DFT results

carbon dioxide (CO₂) (space group P4₂/mnm, #136)
functional: optB88-vdW
remark: doubtful
mh* (harmonic average over directions): 2.818 m₀

Cs₂PbCl₂At₂ (space group I4/mmm, #139)
functional: DFT-LDA
mh* (harmonic average over directions): 0.785 m₀

AgHgPS₂O₂ (space group C2, #5)
functional: SG4
mh* (harmonic average over directions): 0.804 m₀

Cd₂B₂SiO₇ (space group P4̄2₁m, #113)
functional: DFT (r2SCAN)
remark: doubtful
mh* (harmonic average over directions): 3.941 m₀

C₆H₄S₄ (space group P2₁/c, #14)
functional: r2SCAN+rVV10
mh* (harmonic average over directions): 2.047 m₀

YAl₃B₂N₆ (space group P3m1, #156), pressure: 10 GPa
functional: DFT (PBEsol)
mh* (harmonic average over directions): 0.743 m₀

C9H8BrNO (space group P-1)
functional: TASK
mh* (harmonic average over directions): 3.646 m₀

SnGe2SiSe8 (space group P-4)
functional: DFT (PBEsol)
mh* (harmonic average over directions): 0.421 m₀

Ca₂Ti₂SnO₈ (space group C2/m, #12), under uniaxial strain of +3% in the [001] direction
functional: DFT (r2SCAN)
remark: doubtful
mh* (harmonic average over directions): 2.679 m₀

Li₂HgSiS₃Se (space group Cc, #9)
functional: vdW-DF-C09
mh* (harmonic average over directions): 0.870 m₀

NaAlS₂ (space group R3̄m, #166), lattice fixed to that of AgAlS₂
functional: WC
remark: doubtful
mh* (harmonic average over directions): 0.760 m₀

C₅H₈S₃ (space group C2/c, #15)
functional: HSE06+D3
remark: doubtful
mh* (harmonic average over directions): 3.393 m₀

Sc₂AlGaN₄ (space group Pm, #6), pressure: 20 GPa
functional: DFT (r2SCAN)
mh* (harmonic average over directions): 0.445 m₀

C₂₂H₁₅Cl₂O₆P (space group P1, #1)
functional: MGGAC
remark: doubtful
mh* (harmonic average over directions): 4.965 m₀

BaPb₂Ta₂O₈ (space group R3m, #160)
functional: DFT (PBEsol)
mh* (harmonic average over directions): 1.124 m₀

krypton (Kr) (space group P6₃/mmc, #194)
functional: rVV10
mh* (harmonic average over directions): 1.771 m₀

KMgBiCl₆ (space group P312, #149), pressure: 3 GPa
functional: PBEsol+D3(BJ)
mh* (harmonic average over directions): 1.924 m₀

PbMgZn₂Te₄ (space group P3m1, #156)
functional: r2SCAN+D3(BJ)
mh* (harmonic average over directions): 0.582 m₀

silver indium selenide (AgInSe₂) (space group P4₂/m, #84), under uniaxial strain of +0.5% in the [100] direction
functional: LAK
mh* (harmonic average over directions): 1.071 m₀

O3-sodium cobalt oxide, uniaxial [11̄00] strain of +1%, laterally clamped
functional: WC
remark: doubtful
mh* (harmonic average over directions): 4.553 m₀

NaCuCdS₂ (space group P3m1, #156), pressure: 6 GPa
functional: TASK
remark: doubtful
mh* (harmonic average over directions): 0.481 m₀

In₂Al₅As₆P (space group R3m, #160)
functional: WC
mh* (harmonic average over directions): 0.247 m₀

SrLa₂Te₂F₄ (space group I4/mmm, #139)
functional: DFT (PBEsol)
mh* (harmonic average over directions): 0.413 m₀
Voigt–Reuss–Hill shear modulus: 40.42 GPa
E_Hill: 102.7 GPa
C11: 125.4 GPa
C12: 52.88 GPa

sulfur dioxide (SO₂) (space group Aea2, #41), pressure: 0.5 GPa
functional: GLLB-SC
mh* (harmonic average over directions): 1.945 m₀